Relaxed structures from a DFT study of the aqueous cleavage of the Si-O bond of Si(OSiH3)(OH)2-OSiH3 (a cluster model of SiO2) by F⁻; no further explicit waters

They can include metastable forms and fragments. Learned potentials proposed many of the starting structures.

The reactants' complex (1 F, 8 H, 4 O and 3 Si atoms, charge -1, singlet), relaxed in B3LYP-D4 in a continuum of water:
16
pbc="F F F"
O -1.105 1.72 -0.47
Si 0.166 0.993 0.165
O 1.172 2.114 0.828
O -0.228 -0.081 1.339
Si -0.288 -1.665 1.773
O 0.981 0.169 -0.993
Si 0.777 -0.722 -2.362
F -2.764 2.829 0.802
H -1.873 2.236 0.14
H 1.911 1.8 1.37
H 0.414 -1.836 3.067
H -1.703 -2.08 1.922
H 0.366 -2.503 0.738
H 1.965 -1.59 -2.527
H -0.443 -1.559 -2.254
H 0.651 0.176 -3.536

The products' complex (1 F, 8 H, 4 O and 3 Si atoms, charge -1, singlet), relaxed in B3LYP-D4 in a continuum of water:
16
pbc="F F F"
O -1.257 1.506 -2.141
Si -0.512 1.626 -0.67
O -1.439 1.614 0.594
O 0.638 0.459 -0.7
Si 1.231 -0.798 -1.578
O -1.148 -0.153 2.398
Si 0.036 -1.277 2.253
F 0.35 3.012 -0.751
H -2.121 1.933 -2.239
H -1.255 0.56 1.659
H 1.853 -0.297 -2.829
H 0.149 -1.751 -1.923
H 2.257 -1.484 -0.761
H 1.395 -0.673 2.231
H -0.062 -2.173 3.434
H -0.115 -2.103 1.024

An intermediate (1 F, 8 H, 4 O and 3 Si atoms, charge -1, singlet), relaxed in B3LYP-D4 in a continuum of water:
16
pbc="F F F"
O 1.219 -0.072 2.08
Si 0.996 0.335 0.46
O 2.31 0.593 -0.562
O 0.891 -1.362 -0.013
Si -0.34 -2.208 -0.66
O -0.564 0.619 -0.109
Si -1.545 1.931 -0.146
F 1.124 1.998 0.933
H 1.203 -1.031 2.205
H 2.537 -0.213 -1.047
H -1.555 -2.225 0.201
H -0.741 -1.723 -2.009
H 0.11 -3.619 -0.815
H -2.822 1.499 -0.77
H -1.844 2.446 1.215
H -0.978 3.033 -0.964
